Computed values

Crystal	Space group	Case	Method	Distance between the Al-Al neighbours that the load stretches most (at 0% tensile strain) [Å]	Distance between the Al-Al neighbours that the load stretches most (at 1% tensile strain) [Å]	Distance between the Al-Al neighbours that the load stretches most (at 2.5% tensile strain) [Å]	Distance between the Al-Al neighbours that the load stretches most (at 5% tensile strain) [Å]	Distance between the Al-Al neighbours that the load stretches most (at 7.5% tensile strain) [Å]
Al<sub>2</sub>Pt	No. 225	fluorite lattice, pulled along [210], free to deform laterally and in shear	r²SCAN	2.949	2.975	3.015	3.087	3.165